Computed values

Crystal, Symmetry, Case, Method, Remark, Result
freestanding (100)-oriented tetragonal ZrO2 (P42/nmc) thin film with a thickness of 8 cation layers, -, "indexed on a 3.6 × 3.6 × 5.2 Å cell, with 1 HCl taken up on each face per 37 Å² cell", r2SCAN+rVV10, "not checked against measurements; rough, as the bare film leaves this phase", adsorption energy per HCl relative to the bare film (negative if favorable) -2.026 eV
cubic calcium difluoride, "Fm-3m, #225", "Cu–vacancy pair moving on the Ca sublattice, path: the lowest for long-range travel, charge -2", HSE06, a rival form or path lies close; the supercell may bias an open shell's anisotropy; not checked against measurements, "strain derivative of the migration barrier for biaxial strain in the (001) plane (tensile positive), minimum over orientations -160 meV/%; highest slope of migration energy vs. tensile biaxial strain in the (001) plane among hop orientations -19 meV/%; (∂Em/∂ε)_min over orientations, uniaxial stress along [110], tension positive -101 meV/%; max. dE_m/dε over orientations (uniaxial stress ∥ [110], tensile ε > 0) 54 meV/%"
an O vacancy holding one H in amorphous InGaZnO4, -, "mean over sites, Fermi level at the conduction band minimum, against ½O2 and ½H2", HSE06 (relaxed in HSE06), a learned potential made the glass; not checked against measurements, energy required to form the defect in charge state +1 3.13 eV
dissociation of adsorbed SiH3N(CH3)2 into adsorbed SiH2N(CH3)2 and an adsorbed H atom on Si-terminated MnP-type RhSi(011) (axes b < a < c), -, -, RPBE//rev-vdW-DF2, it probably has a faster way to split, activation energy (Ea) relative to the adsorbed reactant state 0.07 eV; transition-state energy relative to the gas-phase reactant -0.54 eV
bcc Mo(110)/fcc Cu(111) interface with 7.8 O atoms/nm², -, "listed from the bottom up, matched at 11:14 surface cells, strained by up to 1.7%, each crystal's close-packed rows turned from the last one's by 4°", RPBE, the same calculation in r2SCAN missed its lab check; an idealized interface, W_sep (weakest cleavage plane) 1.09 J m-2
"H-covered Al(110) at a coverage of 13.3 H atoms/nm², starting from the clean surface", -, "reaction 1/2 H2(g) → H(surface), 0.90 nm² cell", rev-vdW-DF2//r2SCAN+rVV10, "r2SCAN+rVV10 missed its lab check; a rebuilt layer, which a real surface needn't reach", "integral reaction energy at this coverage, averaged from zero coverage 0.01 eV; avg. reaction energy, initial coverage 8.9 nm⁻², final coverage as stated 0.01 eV"
β-trisilicon tetranitride, -, "Mg–vacancy defect pair (Mg_Si–Va_N), charge 0, spin 1/2, on the N site with 3 Si at a mean 1.73 Å, about Cs symmetry, nucleus: Mg with 3 N at 1.93 to 1.94 Å, part of the defect, 3.2 Å from the atom with the most spin", r2SCAN on HSE06 geometries, this charge is never the stable one; the isotropic part lacks core polarization, ²⁵Mg isotropic hyperfine coupling constant -8.16 MHz; magnesium-25 anisotropic HFCC b defined by A∥ = a_iso + 2b -1.55 MHz
substitutional F on the O site in amorphous In-Zn-O (In:Zn = 1:1), -, "at an O site originally bonded to Zn at 1.96 Å, In at 2.09 Å, In at 2.14 Å, Zn at 2.22 Å", HSE06 (relaxed in HSE06), a learned potential made the glass; not checked against measurements; one site in one model, "reaction energy for filling the oxygen vacancy with ½F2 (charge state 0 → +1, Fermi level at the CBM, negative if favorable) -4.77 eV; reaction energy for filling the oxygen vacancy with ½F2 (charge state +2 → +1, Fermi level at the CBM, negative if favorable) -4.10 eV"
splitting of SiICH2CHCH2* into SiCH2CHCH2* and I* on the CoSi2(111) facet, -, -, non-spin-polarized r2SCAN+rVV10//rev-vdW-DF2, the same calculation in rev-vdW-DF2 missed its lab check; these minima needn't be the lowest, "Ea (forward, from the last local minimum before the TS) 0.151 eV; reverse barrier height measured from the first local minimum past the saddle point 0.030 eV"
alpha-quartz silicon dioxide, -, "N–Cu defect pair (N_O–Cu_i), in its lowest form at each charge", HSE06, not checked against measurements, minimum principal component of the elastic dipole tensor for q = 0 (positive = expansive) 1.7 eV; second-largest principal component of the elastic dipole tensor for charge state 0 (positive if the defect expands the lattice) 3.6 eV; largest principal value of the elastic dipole tensor in charge state 0 (positive for lattice expansion) 5.4 eV
interstitial H atom near the interface of a SiO2 layer on Si(110), -, "3.4 Å into the Si from interface 2, bonded to 2 Si at charge +1, bonded to 1 Si at charge -1", HSE06, one site in one model; its depth differs with its charge, "net spin magnetic moment in charge state -1 0.00 Bohr magnetons; shortest bond length of the H atom, to Si, charge state -1 1.653 angstrom; Q(H) from IAO analysis, charge state -1 -0.24 e"
Cu, Fm-3m, "randomly placed Al atoms on Cu sites, 12.0 per 100 lattice sites", PBEsol, -, shortest Al–Al distance 2.61 angstrom; shortest Al–Cu distance 2.45 angstrom; shortest Cu–Cu distance 2.47 angstrom
InN, P63mc, "interstitial Na at the I2 stacking fault on (0001), charge +1", r2SCAN, not checked against measurements, "minimum segregation energy over sites in the planar fault, for the side of the polar fault on which the defect has the lower energy, negative if bound to the fault 0.284 eV; minimum segregation energy over sites near the planar fault, for the side of the polar fault on which the defect has the lower energy, negative if bound to the fault -0.003 eV"
orthorhombic disilicon dinitride oxide, "Cmc21, #36", "substitutional B on the Si site (B_Si), charge -1, C1 symmetry, local vibrational mode: the 3rd highest of 3, in a phonon gap", r2SCAN, "its lab check passed, but had no case like this; may lie within the host's longitudinal optical band", harm. freq. 788 cm-1; harmonic wavenumber ν̃ after ¹¹B → ¹⁰B isotope substitution of the defect boron atom 805 cm-1
an isolated pair of neutral Cr and Mn atoms, -, "lowest electronic state found, relative to the separate atoms", scalar-relativistic PBE0, not checked against measurements, V(r = 0.2 Å) 11080.2 eV; V(r = 0.25 Å) 6751.2 eV; V(r = 0.3 Å) 4315.7 eV; V(r = 0.35 Å) 2901.4 eV; V(r = 0.4 Å) 2045.9 eV; V(r = 0.45 Å) 1491.4 eV
an O vacancy near the interface of amorphous HfO2 on amorphous InGaZn4O7, -, "2.7 Å into the amorphous InGaZn4O7 from interface 1, at a site bonded to 1 Ga + 3 Zn", TASK, one site in one model; shallow levels aren't counted; includes a wider rearrangement of the stack; a lower structure may be missing, stable charge state at the VBM of amorphous InGaZn4O7 2 e; stable defect charge for the Fermi level at the bottom of the conduction band of amorphous InGaZn4O7 0.00 e